Calculated properties

| Formula | Symmetry | System | Method | Remark | Result |
|---|---|---|---|---|---|
| orthorhombic MoNbS4 | Pmma | two-dimensional structure, 2L | DFT-LDA | - | density of states within about 0.2 eV of the Fermi level 0.509 states/eV per atom |
| rhombohedral MgSiTe3 | R3m | two-dimensional structure, 1L | rev-vdW-DF2 | - | density of states within about 0.2 eV of the Fermi level 0.440 states/eV per atom |
| hexagonal TiSSe | P6_3mc | two-dimensional structure, 1L | DFT-LDA | - | density of states within about 0.2 eV of the Fermi level 0.279 states/eV per atom |
| Ti2CrN3 | Immm | (001) surface, 17.5 Å film | GGA-PBEsol | - | density of states within about 0.2 eV of the Fermi level 0.384 states/eV per atom; spin polarisation near the Fermi level -7.83 %; largest spin moment on one atom 2.099 μB |
| Au | - | (111) film, about 12 Å thick, with Ag for the outermost Au | GGA-PBE | doubtful | density of states within about 0.2 eV of the Fermi level 0.296 states/eV per atom |
| WMo | Cmmm | (010) surface, 6.7 Å film | r²SCAN | - | density of states within about 0.2 eV of the Fermi level 0.862 states/eV per atom |
| iron rhodium (FeRh) | - | (110)-oriented film, ~8 Å thick, outermost Fe replaced by Ti | r²SCAN | - | density of states within about 0.2 eV of the Fermi level 0.818 states/eV per atom; spin polarisation near the Fermi level -35.26 %; largest spin moment on one atom 3.309 μB |
| tetragonal NiCuSrAs2 | I-4m2 | (100) facet, 6.2 Å thick film | GGA-PBEsol | - | density of states within about 0.2 eV of the Fermi level 0.561 states/eV per atom |
| monoclinic ZnMg2 | C2/m | (001) facet, 14.2 Å thick film | DFT-LDA | doubtful: the k-mesh, or the interpolation on it, may be too coarse | density of states within about 0.2 eV of the Fermi level 0.395 states/eV per atom |
| hexagonal close-packed yttrium | - | - | GGA-PBEsol | - | density of states within about 0.2 eV of the Fermi level 1.943 states/eV per atom; mean Fermi velocity 2.592 10⁵ m/s |
| titanium monosilicide (TiSi) | - | (100)-oriented film, ~11 Å thick, outermost Ti replaced by Nb | GGA-PBEsol | - | density of states within about 0.2 eV of the Fermi level 0.602 states/eV per atom |
| PdBiSb | P-1 | (001) surface, 12.6 Å film | WC | - | density of states within about 0.2 eV of the Fermi level 0.508 states/eV per atom |
| PdAgCuIn | P3m1 | (11-20) surface, 9.1 Å film | PW91 | doubtful | density of states within about 0.2 eV of the Fermi level 0.468 states/eV per atom |
| tetragonal CuZrSiP | P4/nmm | (100) facet, 7.1 Å thick film | GGA-PBEsol | - | density of states within about 0.2 eV of the Fermi level 0.494 states/eV per atom |
| elemental tantalum (Ta) | - | (001)-oriented film, ~10 Å thick, outermost Ta replaced by Au | GGA-PBE | - | density of states within about 0.2 eV of the Fermi level 0.939 states/eV per atom |
| tetragonal calcium pernitride (CaN2) | I4/mmm | (100) facet, 9.0 Å thick film | GGA-PBE | - | density of states within about 0.2 eV of the Fermi level 0.595 states/eV per atom |
| hcp technetium | P6_3/mmc | (10-10) facet, 9.4 Å thick film | GGA-PBE | - | density of states within about 0.2 eV of the Fermi level 1.045 states/eV per atom |
| tetragonal TaMgN2 | P4/mmm | (110) facet, 6.5 Å thick film | r²SCAN | - | density of states within about 0.2 eV of the Fermi level 0.135 states/eV per atom |
| tetragonal Ni2ScSi2 | I4/mmm | - | GGA-PBEsol | - | density of states within about 0.2 eV of the Fermi level 0.688 states/eV per atom |
| orthorhombic Al3Hf2 | Fdd2 | (100) facet, 9.5 Å thick film | GGA-PBEsol | - | density of states within about 0.2 eV of the Fermi level 0.741 states/eV per atom |
| LiCoAs | P4/nmm | (001) surface, 18.2 Å film | GGA-PBEsol | - | density of states within about 0.2 eV of the Fermi level 0.752 states/eV per atom |
| monoclinic SnTiSe4 | P2/m | - | vdW-DF2 | - | density of states within about 0.2 eV of the Fermi level 0.344 states/eV per atom |
| alpha-molybdenum digermanide | - | (001) facet, 8.5 Å thick film | DFT-LDA | - | density of states within about 0.2 eV of the Fermi level 0.486 states/eV per atom |
| orthorhombic Pd2GeSi | Pmn2_1 | (100) facet, 7.0 Å thick film | r²SCAN | - | density of states within about 0.2 eV of the Fermi level 0.338 states/eV per atom |
| trigonal MoWGe2 | P-3m1 | - | GGA-PBEsol | - | density of states within about 0.2 eV of the Fermi level 0.501 states/eV per atom |
| monoclinic NbHfS4 | P2/m | two-dimensional structure, 3L | DFT-LDA | doubtful | density of states within about 0.2 eV of the Fermi level 0.409 states/eV per atom |
| B1 yttrium monobismuthide | - | (110) facet, 8.8 Å thick film | GGA-PBEsol | - | density of states within about 0.2 eV of the Fermi level 0.304 states/eV per atom |
| orthorhombic NiPdSi2 | Pmc2_1 | - | GGA-PBEsol | - | density of states within about 0.2 eV of the Fermi level 0.275 states/eV per atom |
| TaMoN | P4/nmm | (100) surface, 7.7 Å film | GGA-PBE | - | density of states within about 0.2 eV of the Fermi level 0.639 states/eV per atom |
| hexagonal MoZrN2 | P-6m2 | (11-20) facet, 4.5 Å thick film | GGA-PBEsol | - | density of states within about 0.2 eV of the Fermi level 0.627 states/eV per atom |
| L12 scandium trialuminide | - | (111) facet, 11.8 Å thick film | GGA-PBE | - | density of states within about 0.2 eV of the Fermi level 0.469 states/eV per atom |
| tetragonal IrRuGeSi | P4mm | (110) facet, 10.3 Å thick film | r²SCAN | - | density of states within about 0.2 eV of the Fermi level 0.454 states/eV per atom |